{"compound": "tetragonal Cu₂AgMg", "space_group": "I4̄m2, #119", "method": "EAM (force field)", "remark": "without LO-TO splitting", "highest zone-center phonon frequency [cm⁻¹]": 324}
{"compound": "MgScHfFe", "space_group": "P4mm", "system": "(110) surface, 10.8 Å film", "method": "r2SCAN+rVV10", "work function [eV]": 3.83}